First-principles data

We ran r2SCAN ΔSCF on r2SCAN+rVV10 geometries on a C atom (bonded to 3 H and C; C-C 1.53 Å; one of 3 alike) of intact adsorbed SiH3(NiPr2) on bare, unpassivated amorphous InGaZnO4 (coverage 0.86 per nm²) (remark: its lab check passed, but had no case like this; one small patch, and a learned potential made the glass; partly dissociated, with a bond stretched by over 18%; at best metastable, as a reacted form is lower; a bond of the surface opens) and found that its C 1s BE (vs. E_vac of the adsorbate-free surface, one-point calibration to experiment) is 291.05 eV.
When a C atom (bonded to 3 H and C; C-C 1.52 Å) of intact adsorbed ZnEt2 on bare Mo(110) (coverage 0.89 per nm²) is calculated with RPBE ΔSCF on r2SCAN+rVV10 geometries (remark: its lab check passed, but had no case like this; at best metastable, as a reacted form is lower), the C 1s core-level binding energy relative to EF (calibrated against one experimental peak) is 284.50 eV.
We ran r2SCAN ΔSCF on r2SCAN+rVV10 geometries on a C atom (bonded to 2 H, C and S) of intact adsorbed EtSH on pristine (-111) facet of m-HfO2 (coverage 0.76 per nm²) (remark: its lab check passed, but had no case like this; at best metastable, as a reacted form is lower) and found that its C 1s BE (vs. E_vac of the adsorbate-free surface, one-point calibration to experiment) is 290.94 eV.
When a C atom (in C4H11N2, which has no bond to the surface; bonded to 3 H and C) of reacted N,N'-dimethylacetamidine (turned into C4H11N2 (with H from the slab, with no bond to the surface)) on (101) surface of α-cristobalite SiO2 with a single-silanol density of 4.9 nm⁻² (coverage 0.61 per nm²) is calculated with r2SCAN ΔSCF on r2SCAN+rVV10 geometries (remark: its lab check passed, but had no case like this; other products may be lower), the C 1s BE (vs. E_vac of the adsorbate-free surface, one-point calibration to experiment) is 291.64 eV.
We ran RPBE ΔSCF on r2SCAN+rVV10 geometries on a C atom (bonded to 2 H and O, and to Ru of the surface) of intact adsorbed HCHO on clean Ru(0001) (coverage 0.99 per nm²) and found that its C 1s core-level binding energy relative to EF (calibrated against one experimental peak) is 284.24 eV.
When a C atom (in C5H9O2; bonded to 2 C and O) of reacted acetylacetone (enol) (turned into C5H9O2 (with H from the slab, on Si)) on H–Si(111) (one Si–H bond per top-layer atom) (coverage 0.87 per nm²) is calculated with HSE06 ΔSCF on r2SCAN+rVV10 geometries (remark: other products may be lower), the C 1s BE (vs. E_vac of the adsorbate-free surface, one-point calibration to experiment) is 290.84 eV.
When a C atom (in C2H6ClSi; bonded to 3 H and Si; one of 2 alike) of reacted SiMe2Cl2 (split into C2H6ClSi (on Rh) and Cl (on Rh)) on clean Rh(111) (coverage 1.01 per nm²) is calculated with PBEsol ΔSCF on r2SCAN+rVV10 geometries (remark: its lab check passed, but had no case like this; other products may be lower), the C 1s core-level binding energy relative to EF (calibrated against one experimental peak) is 283.55 eV.
We ran HSE06 ΔSCF on r2SCAN+rVV10 geometries on a C atom (bonded to 2 H, O and C) of intact adsorbed EtOH on Al2O3 (amorphous, 7.2 surface OH per nm²) (coverage 0.90 per nm²) (remark: one small patch, and a learned potential made the glass; the surface is metastable, as it has a lower form) and found that its C 1s BE (vs. E_vac of the adsorbate-free surface, one-point calibration to experiment) is 292.74 eV.
We ran HSE06 ΔSCF on r2SCAN+rVV10 geometries on a C atom (in C2H5Zn; bonded to 2 H, C and Zn) of the adsorbed product of the step N-H* + ZnEt2 → N-ZnEt* + C2H6 on β-Si3N4(0001) with 6.0 NH2 and 6.0 NH per nm² (coverage 0.67 per nm²) (remark: its lab check passed, but had no case like this; the product may have lower forms) and found that its C 1s BE (vs. E_vac of the adsorbate-free surface, one-point calibration to experiment) is 287.45 eV.
When a C atom (bonded to O and Co, and to Ni of the surface; one of 2 alike) of intact adsorbed CoCp(CO)2 on pristine NiAl(110) (coverage 1.08 per nm²) is calculated with RPBE ΔSCF on r2SCAN+rVV10 geometries (remark: its lab check passed, but had no case like this), the C 1s core-level binding energy relative to EF (calibrated against one experimental peak) is 285.63 eV.
When a C atom (in C2H3O2; bonded to 3 H and C) of reacted acetic acid (split into C2H3O2 (on Ga) and H (on N)) on pristine GaN(10-10) (coverage 1.01 per nm²) is calculated with HSE06 ΔSCF on r2SCAN+rVV10 geometries (remark: its lab check passed, but had no case like this; other products may be lower), the C 1s BE (vs. E_vac of the adsorbate-free surface, one-point calibration to experiment) is 290.69 eV.
We ran r2SCAN ΔSCF on r2SCAN+rVV10 geometries on a C atom (in C6H18HfN3; bonded to 3 H and N; one of 6 alike) of the adsorbed product of the step N-H* + Hf(NMe2)4 → N-Hf(NMe2)3* + HNMe2 on (111) surface of TiN with a full NH overlayer where the next nitrogen layer would lie (coverage 1.08 per nm²) (remark: its lab check passed, but had no case like this; an idealized termination; the product may have lower forms; the hole is probably overscreened in this small cell) and found that its C 1s core-level binding energy relative to EF (calibrated against one experimental peak) is 285.87 eV.